AlGaN2 [No. 156] by HSE06 -> calculated bandgap 3.51 eV
Co [No. 223] by LDA -> total magnetic moment per atom 1.58 μB per atom; vs experiment: Co (hcp, P63/mmc): saturation moment per atom = 1.71 μB
Cr5Al2CN2 [R-3m], no spin by PBEsol -> near-Fermi-level density of states (DOS, window half-width ≈ 0.4 eV) 1.052 states/eV per atom, total energy with respect to the ferromagnetically initialized calculation 43.88 meV per Cr atom
Hf3Ru4Al [R-3m] by r2SCAN -> stiffness matrix element C33 335.0 GPa, stiffness matrix element C44 113.7 GPa, isotropic Poisson ratio (VRH) 0.292, longitudinal wave velocity of the polycrystalline aggregate 5.273 km s⁻¹, S-wave velocity of the polycrystalline material 2.860 km s⁻¹, Debye temperature (elastic) 377.1 K